Simulation summary

With r2SCAN meta-GGA, we obtain for a neutral Ta-on-Cu antisite in TaAu2Cu (#123) (32-atom cell) a density of states within about 0.4 eV of the Fermi level of 0.566 states/eV per atom. Calculations on the (11-20) surface of BaYPd2Ga2 (P-3m1) (6.8 Å film) with r2SCAN+SOC (remark: doubtful: it includes the strain energy of another functional's geometry) yield a surface energy of 1.0 J/m². With r2SCAN meta-GGA, we obtain for beta-polonium(10-10) (5.5 Å film) (remark: doubtful) a surface energy of 0.3 J/m². Calculations on FeZn2(001) (#63) (10.5 Å film) with r2SCAN meta-GGA yield a net moment of 0.9 μB per atom. With DFT (PBEsol), we obtain for a neutral Ni-on-Fe antisite in FeCo2PdNi4 (#115) (32-atom cell) a density of states within about 0.4 eV of the Fermi level of 1.187 states/eV per atom, a spin polarisation near the Fermi level of -60.24 %, a net spin moment of the cell of 33.65 μB and a largest spin moment on one atom of 2.669 μB. With DFT (PBEsol), we obtain for Ag incorporated on the Mg sublattice (next to 9 In and 3 Mg) in Mg4In3 (#176) (1 in 16) a density of states within about 0.4 eV of the Fermi level of 0.397 states/eV per atom. With vdW-DF-C09, we obtain for P substituting for N in SrIrBN (P4/nmm) (1 in 8) (remark: doubtful: it includes the strain energy of another functional's geometry) a substitution energy of 2.5 eV. Calculations on Cd2Hg3S3Se2(010) (#44) (6.3 Å film) with HSE06 hybrid DFT yield a theoretical smallest direct gap of 1.640 eV.